Computed values

r2SCAN+U gives orthorhombic BaUO4 (space group #57) (temperature: 600) a lattice thermal conductivity along c at 600 K by the Boltzmann equation in r2SCAN+U of 1.85 W/(m K).